Calculated properties

With r²SCAN+D3(BJ), we obtain for Ti2Ta2Se7Te (space group Pm) ((001) in-plane biaxial strain of -3%, no out-of-plane cell relaxation) a nearest-neighbor distance averaged over all atoms of 2.557 Å, a shortest Ta–X distance (X in the first shell) of 2.570 Å and a longest Ta–X distance (X = first-shell neighbor) of 2.588 Å.